* BiIn in P6_3/mmc, #194: DFT-LDA electronic DOS in a window of about ±0.4 eV centered on the Fermi energy 0.627 states/eV per atom
* W3NbS4Se4 in P3m1, #156, neutral missing selenium atom (V_Se) (site 3 of 4), 36-atom supercell: DFT (PBE) electronic DOS in a window of about ±0.4 eV centered on the Fermi energy 0.218 states/eV per atom